DFT results

1. titanium molybdenum carbide TiMo₂C₂ (#15): DFT (r2SCAN) single-crystal elastic constant C46 29.1 GPa
2. intermetallic Y₃Pd₂PtIn₃ (#189): DFT (r2SCAN) single-crystal elastic constant C11 136 GPa, single-crystal elastic constant C12 84.4 GPa, single-crystal elastic constant C13 88.6 GPa, single-crystal elastic constant C33 105 GPa, single-crystal elastic constant C44 43.6 GPa
3. intermetallic ErZnGa (#194): DFT (r2SCAN) single-crystal elastic constant C11 192 GPa, single-crystal elastic constant C12 45.6 GPa, single-crystal elastic constant C13 50.2 GPa, single-crystal elastic constant C33 109 GPa, single-crystal elastic constant C44 72.7 GPa
4. Cu2ScTe3 (C2/m): r2SCAN+rVV10 single-crystal elastic constant C44 21.5 GPa, single-crystal elastic constant C55 19.9 GPa, single-crystal elastic constant C66 21.5 GPa, single-crystal elastic constant C15 10.6 GPa, single-crystal elastic constant C25 3.7 GPa, single-crystal elastic constant C35 3.7 GPa
5. La₆As₂PSe₃ (#12): r2SCAN+rVV10 single-crystal elastic constant C44 75.9 GPa, single-crystal elastic constant C55 34.6 GPa, single-crystal elastic constant C66 30.1 GPa, single-crystal elastic constant C15 21.7 GPa, single-crystal elastic constant C25 -11.2 GPa, single-crystal elastic constant C35 -8.2 GPa
6. CaZn3F8 (Cm): DFT (r2SCAN) single-crystal elastic constant C11 111 GPa, single-crystal elastic constant C12 66.6 GPa, single-crystal elastic constant C13 48.3 GPa, single-crystal elastic constant C22 145 GPa, single-crystal elastic constant C23 53.2 GPa, single-crystal elastic constant C33 143 GPa
7. gold ruthenium fluoride Au₂RuF₈ (#2): r2SCAN+rVV10 single-crystal elastic constant C11 74.7 GPa, single-crystal elastic constant C12 21.5 GPa, single-crystal elastic constant C13 13.6 GPa, single-crystal elastic constant C22 55.2 GPa, single-crystal elastic constant C23 20.0 GPa, single-crystal elastic constant C33 37.0 GPa
8. Cs₂KCo(CN)₆ (#14): DFT (r2SCAN) single-crystal elastic constant C46 -0.8 GPa
9. intermetallic MnRh₂Cu (#123): DFT (r2SCAN) single-crystal elastic constant C11 268 GPa, single-crystal elastic constant C12 128 GPa, single-crystal elastic constant C13 171 GPa, single-crystal elastic constant C33 221 GPa, single-crystal elastic constant C44 130 GPa, single-crystal elastic constant C66 99.5 GPa
10. magnesium molybdenum oxide MgMo₂O₄ (#8): r2SCAN+U single-crystal elastic constant C11 166 GPa, single-crystal elastic constant C12 116 GPa, single-crystal elastic constant C13 93.9 GPa, single-crystal elastic constant C22 315 GPa, single-crystal elastic constant C23 138 GPa, single-crystal elastic constant C33 230 GPa
11. Y₄GeSbTe₂ (#10): r2SCAN+rVV10 single-crystal elastic constant C44 56.4 GPa, single-crystal elastic constant C55 53.9 GPa, single-crystal elastic constant C66 44.0 GPa, single-crystal elastic constant C15 -16.9 GPa, single-crystal elastic constant C25 19.0 GPa, single-crystal elastic constant C35 0.6 GPa
12. intermetallic Mg₄GaSn₃ (#25): DFT (r2SCAN) (remark: elastically unstable) single-crystal elastic constant C44 -5.3 GPa, single-crystal elastic constant C55 -8.9 GPa, single-crystal elastic constant C66 15.8 GPa